DFT results

Sc2Ag2C [R-3m], (10-11) slab, 11.2 Å film / HSEsol / theoretical E_gap: 0.00 eV